{"compound": "amorphous InGaZnO4 (quenching rate = 270 K/ps) with one O atom replaced by F", "system": "O site originally coordinated by Ga (1.82 Å) and two In (2.13 and 2.18 Å)", "method": "DD-PBE0", "remark": "a learned potential made the glass; not checked against measurements; one site in one model", "Fermi level, counted upwards from the conduction band minimum, at which the ion takes two electrons and parts into a neutral O vacancy and a distant ion (charge +1) [eV]": 0.04}
{"compound": "F on O's site in amorphous In-Ga oxide (In:Ga = 3:1)", "system": "at an O site originally bonded to Ga at 2.01 Å, In at 2.07 Å, In at 2.08 Å, In at 2.28 Å", "method": "HSE06 (relaxed in HSE06)", "remark": "a learned potential made the glass; not checked against measurements; one site in one model", "Fermi level, counted upwards from the conduction band minimum, at which the ion takes two electrons and parts into a neutral O vacancy and a distant ion (charge +1) [eV]": 0.58}
{"compound": "O-site F dopant in amorphous InGaZnO (In/Ga/Zn = 4/1/1)", "system": "site: O, original bonds: O–In 2.07 Å, O–In 2.10 Å, O–In 2.23 Å", "method": "HISS", "remark": "a learned potential made the glass; not checked against measurements; one site in one model; includes a lasting rearrangement of the glass", "Fermi level, counted upwards from the conduction band minimum, at which the ion takes two electrons and parts into a neutral O vacancy and a distant ion (charge +1) [eV]": 0.54}